First-principles data

compound & space group & theory & calculated bandgap energy [eV] \\
\hline
rubidium silver copper iodide (RbAgCu$_2$I$_4$) & P2 & HSE & 3.22 \\
barium hafnium tin oxide (Ba$_3$HfSn$_2$O$_9$) & P-3m1 & r²SCAN & 3.37 \\
ordered LiIn$_{0.5}$Al$_{0.5}$S$_2$ & Pc & HSE & 4.06 \\
lithium silver fluoride (LiAg$_2$F$_6$) & C2/c & r²SCAN & 0.33 \\